| Formula | Space group | Theory | Remark | Formation energy [eV atom⁻¹] |
|---|---|---|---|---|
| monoclinic CaGe4O9 | C2 | BLYP+D3(BJ) | - | -1.97 |
| rhombohedral WNb3C3 (tungsten niobium carbide) | R3m | MS0 | - | -0.33 |
| La4AlPt3Ge4 | C2 | PET-OMAD-S (machine-learned potential) | - | -1.02 |
| trigonal V2Ru intermetallic | P-3m1 | SCAN | - | -0.43 |
| orthorhombic Rb3InP2 (rubidium indium phosphide) | Ibam | optB86b-vdW | doubtful: it includes the strain energy of another functional's geometry | -0.41 |
| tetragonal SrZn2GeP | I4mm | BEEF-vdW | doubtful: it includes the strain energy of another functional's geometry | -0.40 |
| rhombohedral HfSeH2 | R-3m | MACE-MPA-0+D3(BJ) (machine-learned potential) | - | -0.87 |
| cubic MnGe4 (manganese germanide) | Im-3m | hybrid DFT (HSE06) | doubtful | 0.30 |